Calculated properties

Nb₂N (P3̄1m, No. 162), Na dissolved, chemical potentials bounded by the elemental phases or spontaneous vacancy formation, competing compounds not considered / PBEsol on r2SCAN geometries (remark: the same calculation in r2SCAN missed its lab check) / equilibrium activation energy Q for diffusion via Nb vacancies in the Nb-rich limit, measured from its lowest-energy site: 6.49 eV / activation energy for Nb-vacancy-mediated diffusion at equilibrium under N-rich conditions, referenced to the most stable site: 4.88 eV